DFT results

bixbyite diindium trioxide (space group #206), Nᵢ center, charge +1, spin 1, about C1 symmetry, nucleus: In with 6 O at 2.09 to 2.36 Å and 1 N at 2.33 Å, 2.33 Å from the atom with the most spin
functional: r2SCAN on HSE06 geometries
remark: the isotropic part lacks core polarization
A_iso(¹¹⁵In): -31.1 MHz
¹¹⁵In anisotropic HF coupling A_aniso (A∥ = A_iso + 2A_aniso): 3.37 MHz